## Ca₂PtRhSi₂ in No. 11, biaxially strained by +1.5% in the (001) plane, cell otherwise fixed
PET-OMat-S (machine-learned potential) results
energy difference ΔE with respect to the unstrained lattice: 3.971 meV per atom
average in-plane stress (tensile positive): 1.997 GPa

## C14H18Au2Cl4N2 in C2/m, +0.75% biaxial strain in the (001) plane
rVV10 results
hole effective mass (harmonic mean over directions): 1.338 mₑ
energy difference ΔE with respect to the unstrained lattice: 0.122 meV per atom
average in-plane stress (tensile positive): 0.232 GPa

## Ba₃Cu₆SiGe₂ in No. 12
optB88-vdW results
N(E) within ~0.4 eV of E_F: 0.429 states/eV per atom

## Lu₂TaN₃O in No. 71
PBEsol results
E_form: -1.69 eV atom⁻¹

## BaLaFeNbO₆ in No. 8
r2SCAN results
magnetization M: 0.40 Bohr magnetons per atom

## C₁₈F₁₂ in No. 15
rVV10 results
E_form: -0.73 eV atom⁻¹

## ScCl₃ in No. 14, under 8 GPa
TM results
conduction-band effective mass: 2.16 mₑ

## BaIn₂O₄ in No. 139
SCAN results
hole effective mass (harmonic mean over directions): 1.470 mₑ

## BaLi₂GeS₄ in No. 121
PBEsol results
E_form: -1.30 eV atom⁻¹

## RbBrF in No. 139
r2SCAN results
conduction-band effective mass: 1.25 mₑ

## LuCuSb₂ in No. 129
SevenNet-0 (machine-learned potential) results
average volume per atom: 22.2 Å3/atom

## Cd6STe5 in C2/m
PBEsol results
average volume per atom: 25.6 Å3/atom

## Hg₂BeSTe₂ in No. 119
optPBE-vdW results
elastic constant C44: 21.73 GPa
Poisson's ratio from the Hill-averaged bulk and shear moduli: 0.335
aggregate compressional wave velocity V_P: 3.157 km s⁻¹
v_t (polycrystal): 1.575 km s⁻¹
Debye temperature from elastic wave velocities: 171.3 K

## LiAg₂MoO₃F₃ in No. 146
HSE06 results
computed minimum vertical band gap: 3.972 eV

## TiAuAg in No. 107
PBEsol results
magnetization M: 0.13 Bohr magnetons per atom

## CaIrO3-type MgSiO₃
SCAN results
reflectance (589 nm): 7.653 %
RI at 589 nm: 1.765
extinction coefficient k at 589 nm: 0.000
RI at 193 nm: 1.974
extinction coefficient k at 193 nm: 0.053
experiment: MgSiO3 (clinoenstatite): refractive index 1.654 (at 589 nm, single listed index)